formula	symmetry	theory	result
CsTb5S8	C2/m	r2SCAN+rVV10	hole mass along the b-axis 1.1 m₀; effective mass of holes at 9° to the bc-plane normal 1.5 m₀; hole eff. mass (9° from c) 2.7 m₀
monoclinic Na2LaScTe4	P2/m, no. 10	r2SCAN+rVV10	m_h* (3° from a) 0.34 m₀; hole mass along the b-axis 0.58 m₀; effective hole mass along a direction tilted 3° from the normal to the a–b plane 2.6 m₀
trigonal NaRaRhF6	P312, no. 149	DFT-r2SCAN	effective hole mass parallel to the ab plane 47 m₀; effective hole mass along the crystallographic c axis 30 m₀
orthorhombic BaSm2S4	Pnma, no. 62	r2SCAN+rVV10	a-axis hole effective mass 0.57 m₀; effective hole mass along the crystallographic c axis 1.7 m₀; hole mass along the b-axis 2.4 m₀
Ba4AsS2Br	P2/m	r2SCAN+rVV10	hole mass along the b-axis 0.31 m₀; m*_h (2° off [101]) 1.2 m₀; m*_h (2° off [10−1]) 7.4 m₀
Ag3Mg(AsO4)2	P1	DFT-r2SCAN	hole effective mass at 15° from the normal to the ac plane 4.3 m₀; effective hole mass along a direction tilted 8° from the normal to the a–b plane 11 m₀; m_h* (15° from a) 25 m₀
tetragonal CuHg2GaS4	I-4, no. 82	DFT-r2SCAN	effective hole mass parallel to the ab plane 0.97 m₀; effective hole mass along the crystallographic c axis 0.90 m₀
triclinic Na2SnSi2O7	P-1, no. 2	DFT-r2SCAN	m*_h (7° off [11−1]) 1.9 m₀; m_h* (24° from a) 3.6 m₀; m*_h (19° off [011]) 21 m₀